{"formula": "MgCd3Se2Te2", "sg": "P3m1, no. 156", "xc": "PBE0@PBE", "calculated energy band gap [eV]": 1.8}
{"formula": "Li2InSn", "sg": "Fm-3m, no. 225", "xc": "LDA", "calculated energy band gap [eV]": 0.0}
{"formula": "β-Si3N4", "sg": "P63/m", "xc": "HSE", "calculated energy band gap [eV]": 5.7, "observed": "Si3N4 (amorphous): band gap = 5.0 eV (stoichiometric)"}
{"formula": "Mg2SnSiO6", "sg": "R3", "case": "on the lattice of Mg2GeSiO6", "xc": "HSE", "calculated energy band gap [eV]": 5.7}
{"formula": "ordered Ta0.5Nb0.5N", "sg": "Imm2, no. 44", "xc": "RPBE", "calculated energy band gap [eV]": 0.5}
{"formula": "InGa3Al2N6", "sg": "R3, no. 146", "case": "ε_biax = +3% in the (0001) plane", "xc": "HSE06@PBE", "calculated energy band gap [eV]": 2.8}
{"formula": "CsAgO", "sg": "I4/mmm", "case": "at 4 GPa", "xc": "r2SCAN+rVV10", "calculated energy band gap [eV]": 1.5}
{"formula": "Mg3Se2Te", "sg": "P3m1, no. 156", "case": "+1.5% (0001) biaxial strain, out-of-plane dimension fixed", "xc": "HSE", "calculated energy band gap [eV]": 2.5}